First-principles data

Calculations on a substitutional Mg impurity at the Al site in alpha-alumina (global-minimum configuration found for each charge state) with HSE06 (remark: not checked against measurements) yield a lowest principal value of the elastic dipole (positive if it expands the crystal) (charge -1, Fermi level at the valence band top) of 1.4 eV, a middle principal value of the elastic dipole (positive if it expands the crystal) (charge -1, Fermi level at the valence band top) of 10.8 eV and a highest principal value of the elastic dipole (positive if it expands the crystal) (charge -1, Fermi level at the valence band top) of 10.8 eV.

With BEEF-vdW + harmonic transition-state theory on rescaled rev-vdW-DF2 geometries and vibrations, we obtain for inward diffusive transport of oxygen at the aluminum termination of θ-CuAl2(001) (adsorbed oxygen at 9.6 atoms per nm² (7 per cell), only the most loosely bound atom leaving the adlayer, from its most favorable surface site to its most favorable site at most 2.15 Å below the surface) (remark: not checked against measurements; the layer reconstructs the surface, and other reconstructions may be lower; a whole plane shifted sideways, so it may depend on the slab's size) a log10 of the rate constant in s⁻¹ (200 °C) of 5.8, a log10 of the rate constant in s⁻¹ (300 °C) of 7.1 and a log10 of the rate constant in s⁻¹ (400 °C) of 8.0.

With transition-state theory on r2SCAN+rVV10, we obtain for the reaction [C4H9S]* + AlMe2(OiPr) → Me* + [C4H9S]AlMe(OiPr) (AlMe2(OiPr) = isopropoxodimethylaluminium) at a full inhibitor layer of butanethiol (bound by BuSH → C4H9S* + ½ H2; 6.1 per nm²) on bare Cu(111) surface (lateral cell area 1.48 nm², under 10 Pa of gas) (remark: not checked against measurements; from a constrained structure, not a true saddle; with estimated vibrations) a log10 of the prefactor of the reaction from the adsorbed state in s⁻¹ (250 °C) of 11.8 and a log10 of the rate constant of the reaction from the adsorbed state in s⁻¹ (250 °C) of -22.1.

Calculations on a substitutional Cu impurity at the Ge site in argutite (germanium dioxide) (global-minimum configuration found for each charge state) with DD-r2SCAN (remark: the supercell may bias an open shell's anisotropy; not checked against measurements) yield a slope of the formation energy with tensile biaxial strain in the (001) plane (charge -1, Fermi level at the valence band top) of -40 meV/% and a slope of the formation energy with tensile strain under uniaxial stress along [100] (charge -1, Fermi level at the valence band top) of -10 meV/%.

With HSE06 on r2SCAN+rVV10 geometries, we obtain for wurtzite GaN with Ca on 12.5% of the cation sites and Hf on 12.5% of the cation sites (stress-free, one quasi-random Ga36Ca6Hf6N48 cell, uniform polarization reversal through the layered hexagonal structure) (remark: not checked against measurements) a switching barrier of 285.7 meV per formula unit.

With r2SCAN+rVV10, we obtain for anatase TiO2 with 5 Ti replaced by Ge in a supercell of 8 formula units (single quasirandom atomic arrangement, relaxed to σij = 0) (remark: this method missed its lab check; these methods wrongly put other TiO2 phases below rutile) an energy relative to the rutile phase of 158.4 meV per formula unit.

With HSE06 + one-dimensional multiphonon theory, we obtain for W on a lattice site in diamond cubic silicon (total magnetization (μB): 2 for q = 0, 1 for q = -1) (remark: such values missed their lab check badly, and real capture can be far faster) a direct multiphonon capture cross-section at 300 K (electron capture at charge 0) of 2.4e-15 cm², a direct multiphonon capture cross-section at 150 K (electron capture at charge 0) of 4.1e-15 cm², a direct multiphonon capture cross-section at 450 K (electron capture at charge 0) of 1.7e-15 cm², a direct multiphonon capture coefficient at 300 K (electron capture at charge 0) of 5e-08 cm³/s and an activation energy of the capture cross-section near 300 K (electron capture at charge 0) of -0.02 eV.

With PBE0-D3(BJ)//ωB97X-D3(BJ), we obtain for the gas-phase ion-pair formation e⁻ + CF3SH → CF2SH⁺ + F⁻ + e⁻ (parent molecule: trifluoromethanethiol) (remark: not checked against measurements) a thermochemical threshold energy at 0 K of 9.44 eV.

Calculations on Ca-doped tetragonal (P42/nmc) HfO2 with Ca on 3.12% of cation sites and compensating vacancies on 1.56% of O sites (epitaxially strained to the (111) plane of the polar phase at -1% biaxial strain, in its own lowest-energy orientation, single Hf31CaO63 SQS) with r2SCAN+rVV10 (remark: the tetragonal cell is distorted, and is tetragonal only on average) yield a density of 10.331 g/cm³ and an effective polar phonon frequency of 239 cm-1.

Calculations on an O vacancy in β-gallium oxide [C2/m] (at the O site with 3 Ga neighbors (average distance 1.91 Å), spin moment 0 μB in the +2 charge state and 1 μB in the +1 charge state, with the +2 charge state in a metastable structure) with r²SCAN (remark: one charge is never the lowest (negative U); one vibration describes it poorly; the host also self-traps holes; from an extrapolated curve; such barriers missed their lab check, and real ones can be far lower) yield a Marcus capture barrier (hole capture at charge +1) of 0.01 eV.

With r2SCAN+rVV10, we obtain for α-cristobalite SiO2(101) with an initial single-silanol density of 4.9 nm⁻², following HF adsorption at 0.6 nm⁻² (1.63 nm^2 surface supercell) (remark: from a provisional projection) a mean H-O ICOHP (added H bonded to 1 O) of -9.37 eV and a mean H-O bond order ICOBI (added H bonded to 1 O) of 0.78.

Calculations on the bcc W(110)/W(110) interface with 7 × 10¹⁴ B atoms/cm² between the two sides (stack given from the bottom upwards, close-packed rows aligned) with RPBE (remark: the same calculation in r2SCAN missed its lab check; an idealized interface; the parted faces rebuild) yield a work of separation (at the weakest cut) of 5.42 J/m².

With r2SCAN+rVV10//rev-vdW-DF2, we obtain for the (213) surface of Al3Ta (tantalum trialuminide) [I4/mmm] (outer planes as cut: Al/Al/Al/Ta at depths of 0.0/0.4/0.7/1.1 Å, axes: 3.8 × 3.8 × 8.6 Å) (remark: not checked against measurements) a surface energy (at mid-range chemical potentials) of 2.16 J/m².

With PBEsol on rescaled r2SCAN geometries (VASP), we obtain for C solute atom at an As lattice site, coherent TB on (111), in GaAs (gallium arsenide) [F-43m] (rotational twin, charge state -1) (remark: not checked against measurements; uncertain by about 0.005 eV from the potential step across the fault) a segregation energy (on the site nearest the fault plane, negative if bound, from the side of the polar fault on which the guest's energy is lower) of 0.039 eV and a segregation energy (on the lowest site near the fault, negative if bound, from the side of the polar fault on which the guest's energy is lower) of 0.002 eV.

With PBEsol, we obtain for CoMoB [Pnma] (r2SCAN-relaxed structure, b < a < c) a ballistic conductance per area (across the (111) plane) of 0.244 ×10¹⁵ S/m².

With transition-state theory on rev-vdW-DF2//r2SCAN+rVV10, we obtain for the reaction MoO2Br2 → MoO2Br2* (between the inhibitors) at a full inhibitor layer of aniline (bound by aniline → C6H6N* + ½ H2; 4.5 per nm²) on bare TiN(100) (1.78 nm² cell, gas at 10 Pa) (remark: not checked against measurements; from a constrained structure, not a true saddle; its electronic state is in doubt; the top may be a constrained point on the way into the layer; with estimated vibrations) a Arrhenius activation energy of the reaction from the adsorbed state (400 °C) of 1.05 eV and a log10 of the rate constant of the reaction from the adsorbed state in s⁻¹ (400 °C) of 4.3.

Calculations on the etch step (*Ge)(*GeF)(*Si)SiF + H(g) → (*Ge)(*Si)SiHF + *GeF• (H• breaking the Si-Ge dimer bond, from the Si side) on Si0.5Ge0.5(100)-(2×1), with one F on each dimer atom (at a site where one Si atom starts bonded to F at 1.59, Si at 2.36, Ge at 2.39, Ge at 2.47 Å, 1.22 nm² cell) with r2SCAN+rVV10 (remark: this method missed its lab check on barriers; no saddle was found; one random arrangement of the alloy; semilocal DFT tends to lower or remove radicals' barriers) yield an activation barrier (from the start of the path) of 0.00 eV.

Calculations on the reaction Si-C + HF → Si-F + H-C of one molecule with one Si-C bond in amorphous Si28B24N54C8H10 cell representing SiBCN with 8 at.% H (for the bond with the lowest-energy transition state found) with PBE0-D3(BJ) on r2SCAN+rVV10 geometries (remark: barely checked against measurements; the glass is a bond-switching model; this glass's gap and easiest reactions may be those of defects; probably about 0.2 eV too low, to judge by coupled cluster on molecules; the molecule may have easier ways to react; the attacked bond doesn't fully break) yield an activation barrier (from the molecule's lowest state beside the bond) of 0.29 eV.

With CCSD(T)//ωB97X-D3(BJ), we obtain for the gas-phase dissociative ionization e⁻ + CdMe2 → CdMe⁺ + CH3 + 2 e⁻ (remark: not checked against measurements) a thermochemical threshold energy at 0 K of 9.72 eV.

Calculations on the gas-phase reaction between MoO2Br2 and SiH2Cl2 yielding the addition product MoO(SiH2ClO)Br2Cl with ωB97M-V//ωB97X-D3(BJ) (remark: not checked against measurements) yield an activation enthalpy at 298 K (from separated reactants, singlet path) of 77.3 kJ/mol.

With LAK ΔSCF on r2SCAN geometries, we obtain for an O atom (neighbours Ga at 1.95 Å (which has 5 O), Zn at 1.99 Å (4 O), In at 2.13 Å (6 O); 3.48 Å from the defect) at an O vacancy (charge 0; the missing O was bonded to 1 In and 2 Ga; nearest metals In at 1.4 Å, Ga at 2.0 Å, Ga at 2.5 Å, Zn at 3.5 Å and Ga at 3.5 Å) in amorphous phase of In-Ga-Zn-O with 2:3:1 cation stoichiometry (remark: not checked against measurements; a learned potential made the glass) a core-level O 1s binding-energy shift (relative to its element's mean in the defect-free film) of -0.14 eV.

With ωB97X-D3(BJ), we obtain for the gas-phase protolysis Ru(CH3)Cp(CO)2 + HCl → RuCpCl(CO)2 + CH4 a Ru-Cl distance (new bond in the first product) of 2.37 Å, a Ru-Cl Mayer bond order (new bond in the first product) of 0.89, a Hirshfeld charge on the Ru in the first product of 0.33 e, a H-C distance (new bond in the second product) of 1.10 Å and a H-C Mayer bond order (new bond in the second product) of 1.00.

With RPBE, we obtain for Pd2LaSi2 [I4/mmm] (remark: not checked against measurements) a product ρλ of resistivity and mean free path (constant mean free path, along a) of 15.8 ×10⁻¹⁶ Ω m², a product ρλ of resistivity and mean free path (constant mean free path, along c) of 8.66 ×10⁻¹⁶ Ω m² and a product ρλ of resistivity and mean free path (constant mean free path, averaged over directions) of 12.4 ×10⁻¹⁶ Ω m².

Calculations on cleavage along a (111) plane doped with Li at Rh sites in Rh (rhodium) [Fm-3m] (lithium sheet concentration 4.0/nm², equivalent to 1 in every 4 primitive planar cells, neutral supercell, split at an interlayer distance of 2.19 Å) with r2SCAN+rVV10 on r2SCAN geometries (remark: not checked against measurements) yield a relaxed work of separation (both faces together) of 5.01 J/m².

With LAK + Boltzmann transport with a constant mean free path, we obtain for Hg11K3 [Immm] (relaxed using the r2SCAN functional, a the shortest axis and c the longest) (remark: not checked against measurements) a transverse orbital magnetoresistance Δρ/ρ (averaged over three axes, with field times mean free path at 100 T nm) of 6.6 %, a transverse orbital magnetoresistance Δρ/ρ (averaged over three axes, with field times mean free path at 1000 T nm) of 120 %, a longitudinal orbital magnetoresistance Δρ/ρ (averaged over three axes, with field times mean free path at 100 T nm) of 3.9 % and a longitudinal orbital magnetoresistance Δρ/ρ (averaged over three axes, with field times mean free path at 1000 T nm) of 47 %.

With r2SCAN on r2SCAN+rVV10 geometries, we obtain for a surface Ir atom (bonded to 9 Ir, and to O of the adsorbate; level with the adsorbate-free surface's top heavy atom) beside intact adsorbed N2O on pristine Ir(111) (θ = 0.98 nm⁻²) (remark: at best metastable, as a reacted form is lower) a Bader charge of Ir (ground state) of 0.21 e and a Bader charge of Ir (with the core hole, counting its charge) of 0.04 e.

Calculations on gaseous SeMe(iPr) (name: isopropyl(methyl)selenium) with CCSD(T)//ωB97X-D3(BJ) (remark: not checked against measurements) yield an adiabatic ionization energy of 8.10 eV.

With r²SCAN, we obtain for a Zn atom (bonded to 4 O and 1 H; to 4 O without the defect; 1.74 Å from the defect) at interstitial H (charge -1; as H on metal; nearest metals Zn at 1.7 Å, Zn at 1.7 Å, Zn at 2.9 Å, In at 2.9 Å and Zn at 3.1 Å) in amorphous In-Zn oxide (In:Zn = 1:3) (remark: not checked against measurements; a learned potential made the glass; usually not the lowest form at this charge; without the cell's charged background, about 0.2 eV higher per unit of positive charge; with the core hole its sign may differ) an initial-state Zn 1s binding-energy shift (relative to its element's mean in the defect-free film) of 0.58 eV and an initial-state Zn 1s binding-energy shift (relative to the same atom without the defect) of 0.15 eV.

With r2SCAN+rVV10, we obtain for brookite TiO2 with 4 In for Ti and 2 O vacancies in 8 formula units (lowest arrangement found, stress-free, space group P1) (remark: not checked against measurements; the brookite cell is probably only metastable; the brookite cell is partly reconstructed; the brookite cell's phonons weren't tested) a mean bond length of In of 2.155 Å, an effective coordination number of In of 5.6, a mean bond length of Ti of 1.879 Å and an effective coordination number of Ti of 4.5.

Calculations on the gas-phase dissociation SiMe3(NH2) → SiMe3 + NH2 with ωB97M-V//ωB97X-D3(BJ) (remark: not checked against measurements) yield a bond dissociation energy at 0 K of 4.72 eV.

With transition-state theory on optB88-vdW//r2SCAN+rVV10, we obtain for the reaction HfCp(NMe2)3 → Hf(C5H5)(NMe2)2* + NMe2* (HfCp(NMe2)3 = (cyclopentadienyl)tris(dimethylamido)hafnium) at a full inhibitor layer of N,N-dimethylaniline (bound by PhNMe2 → C8H10N* + ½ H2; 1.9 per nm²) on bare Ru(0001) surface (lateral cell area 1.57 nm², under 10 Pa of gas) (remark: not checked against measurements; from a constrained structure, not a true saddle; the final products' energy is unknown; the inhibitors move aside, over an unknown barrier; with estimated vibrations) a log10 of the net rate per site in s⁻¹, ignoring competing reactions (150 °C) of -33.0, a log10 of the net rate per site in s⁻¹, ignoring competing reactions (250 °C) of -28.1 and a log10 of the net rate per site in s⁻¹, ignoring competing reactions (350 °C) of -24.7.

With ωB97M-V//ωB97X-D3(BJ), we obtain for the gas-phase dissociation MoO2Cl2(OMe2)⁻ (in loosely held pieces) → MoO2Cl(OMe2)⁻ (as loosely held pieces) + Cl (remark: not checked against measurements; a ground state's spin is unsure) a dissociation energy at 0 K of 4.32 eV.